| compound | symmetry | system | method | result |
|---|---|---|---|---|
| ordered Mg0.2Cd0.2Zn0.6O | Cm, No. 8 | neutral Zn monovacancy (V_Zn) (site 2 of 3), 30-atom cell, from the pure elements | MACE-MPA-0 (machine-learned potential) | energy of formation 4.66 eV |
| V2Rh3 (001) surface | Immm, No. 71 | 6.9 Å film | r²SCAN | surface energy 2.31 J m⁻² |
| ordered Cd0.25Zn0.75Se0.5Te0.5 (11-20) surface | R3m, No. 160 | 6.3 Å film | HISS | calculated energy band gap 2.88 eV |
| Ag2CuSbS4 | I-42m | Cl substituting for S, 1 in 16 | DFT-LDA | average DOS within approximately ±0.4 eV of the Fermi level 0.335 states/eV per atom |